Simulation summary

At the PBEsol level, monoclinic Cu2GeSTe2 in Cm shows a density of states within about 0.4 eV of the Fermi level of 0.298 states/eV per atom. According to HSE06, a (100) film of Pd2ZnIn2 (approximately 10 Å thick, indexed in the ordered unit cell, with Mg on the outermost In sites) has a work function of 3.83 eV.